Computed values

Crystal, Space group, Functional, E_form [eV atom⁻¹], lab value
KOH, P21/c, RPBE, -1.2, KOH (P21/m): formation enthalpy = -424.8 kJ/mol (298 K)
α-Zn3P2, P42/nmc, "PET-OMat (a learned potential that was trained on PBE), at its own relaxed structure and not DFT's", -0.2, formation enthalpy = -165.3 kJ/mol (298 K)